First-principles data

Within r²SCAN, lutetium platinum silicide (Lu2PtSi) (Amm2, no. 38) is found to have a volume-normalized absorption cross section of a small nanosphere in water (400–700 nm) of 19 μm²/μm³ and a volume-normalized absorption cross section of a small nanosphere in water (700–1350 nm) of 5.4 μm²/μm³.

Within r²SCAN, C1 Mn12 N3 Zn4 (P4/mmm, no. 123) is found to have a mean Bader effective charge QB of Mn of 0.72 e, a mean Bader effective charge QB of Zn of -0.46 e, a mean Bader effective charge QB of C of -1.68 e and a mean Bader effective charge QB of N of -1.69 e.

titanium indium nitride (Ti2InN) (R-3m, no. 166) was studied in r²SCAN, where its magnitude of the In quadrupole coupling constant equals 451 MHz, its highest In NQR frequency equals 75.1 MHz, its Vzz at the N nucleus equals 0.09 ×10²¹ V/m², its nitrogen electric field gradient (EFG) asymmetry parameter equals 0.00, its magnitude of the N quadrupole coupling constant equals 0.044 MHz and its highest N NQR frequency equals 0.033 MHz.

Within r²SCAN, Zr4AuInC2 (P-6m2) is found to have a volume magnetization μ0M of 0.056 T and a P(EF) of 16 %.

Within r²SCAN, PbPdTeO6 (P-31c) is found to have a heat of formation of -0.99 eV per atom.

Within r²SCAN, strontium platinum rhodium oxide (SrPtRhO6) (P312, no. 149) is found to have a net magnetization of 0.00 μB per atom.

strontium antimonide (Sr11Sb10) (I4/mmm, no. 139) was studied in r2SCAN+rVV10, where its Drude plasma energy ħΩ_p equals 1.29 eV, its √⟨v_F²⟩ equals 2.80 ×10⁵ m/s, its ρλ equals 100 ×10⁻¹⁶ Ω m², its smallest principal plasma frequency equals 1.26 eV, its largest principal value of ωp equals 1.35 eV and its product of bulk resistivity and mean free path (ρ0λ) along the optimal axis equals 93.8 ×10⁻¹⁶ Ω m².

Within r2SCAN+rVV10, C14H10O2 (P-1, no. 2) is found to have an average Bader volume per C atom of 10.0 Å^3, an average Bader volume per H atom of 6.5 Å^3 and an average Bader volume per O atom of 16.1 Å^3.

Within r²SCAN, intermetallic MgHf3Pt2 (Pmc21, no. 26) is found to have an average Bader volume per Mg atom of 6.5 Å^3, an average Bader volume per Hf atom of 15.4 Å^3 and an average Bader volume per Pt atom of 33.5 Å^3.

Within r2SCAN+rVV10, Se1 Sn1 Te1 (C2/m, no. 12) is found to have an elastic stiffness constant C11 of 28.2 GPa, an elastic stiffness constant C12 of 19.5 GPa, an elastic stiffness constant C13 of 26.6 GPa, an elastic stiffness constant C22 of 82.4 GPa, an elastic stiffness constant C23 of 26.8 GPa and an elastic stiffness constant C33 of 63.6 GPa.

Ca2Ce3PuN6 (C2/m) was studied in r²SCAN, where its heat of formation equals -1.55 eV per atom.

Within r²SCAN, intermetallic Zr2Zn (Cmcm, no. 63) is found to have an ε2 at 3 eV excluding the intraband (Drude) term of 15 and an ε2 at 5 eV excluding the intraband (Drude) term of 8.3.

BaH2TeO2F4 (Pmn21) was studied in r²SCAN, where its per-atom electron population of the occupied Te(5p) states equals 1.7, its occupied Te 5p band centre relative to the VBM equals -4.44 eV, its per-atom electron population of the occupied O(2p) states equals 5.0, its occupied O 2p band centre relative to the VBM equals -2.96 eV, its per-atom electron population of the occupied F(2p) states equals 5.7 and its occupied F 2p band centre relative to the VBM equals -2.60 eV.

Ba2Zn4Ge3Bi (P-4m2) was studied in r²SCAN, where its average Bader volume per Ba atom equals 26.4 Å^3, its average Bader volume per Zn atom equals 17.7 Å^3, its average Bader volume per Ge atom equals 26.2 Å^3 and its average Bader volume per Bi atom equals 30.6 Å^3.

Ba7 Br1 Cl1 F12 (P-6, no. 174) was studied in r²SCAN, where its c-axis hole effective mass equals 1.1 m0.

Within r2SCAN+rVV10, Mo1 S4 Se2 W2 (P3m1, no. 156) is found to have a Vzz at the Mo nucleus of -8.17 ×10²¹ V/m², a molybdenum electric field gradient (EFG) asymmetry parameter of 0.00, a magnitude of the Mo quadrupole coupling constant of 4.34 MHz and a highest Mo NQR frequency of 1.30 MHz.

Within r2SCAN+rVV10, C8H14N2O9Sr (C2/c, no. 15) is found to have an elastic stiffness constant C46 of -1.3 GPa.

Within r²SCAN, yttrium gallium sulfide (Y5GaS4) (I4/m, no. 87) is found to have a calculated band gap of 0.00 eV.

Within r²SCAN, Co2 Fe2 Ge1 Si1 V2 (P-4m2, no. 115) is found to have a cell volume per atom of 11.4 A^3/atom.

Within r2SCAN+rVV10 shifted to the HSE06 gap, Fr2SnCl4 (I4/mmm) is found to have a refractive index perpendicular to the c axis at 589 nm of 2.69 and a refractive index nc at 589 nm of 1.90.

intermetallic HfRhCuSn (F-43m, no. 216) was studied in r²SCAN, where its incompressibility equals 168 GPa.

Cr2FeZnN (P4/mmm) was studied in r²SCAN, where its heat of formation equals -0.19 eV per atom.

calcium ruthenium zinc carbide (CaRu2Zn2C) (P4/mmm, no. 123) was studied in r²SCAN, where its Drude plasma energy ħΩ_p equals 3.23 eV, its √⟨v_F²⟩ equals 3.58 ×10⁵ m/s, its ρλ equals 19.6 ×10⁻¹⁶ Ω m², its smallest principal plasma frequency equals 2.97 eV, its largest principal value of ωp equals 3.71 eV and its product of bulk resistivity and mean free path (ρ0λ) along the optimal axis equals 18.6 ×10⁻¹⁶ Ω m².

Within r2SCAN+rVV10, C8H6ClN2S2 (P21, no. 4) is found to have an energy above hull (E_hull) of 313 meV/atom, a cohesive energy per atom of 4.85 eV per atom and a ρ of 1.73 g/cm³.